First-principles data

Calculations on amorphous indium niobium oxide (In:Nb = 5:1 in atomic ratio) with interstitial hydrogen (site average) with HSE06 (relaxed in HSE06) (remark: a learned potential made the glass; probably too shallow; leaves out levels buried in the valence band, so may be too shallow) yield a Kohn-Sham eigenvalue of the occupied H state minus E_CBM (q = -1) of -2.41 eV.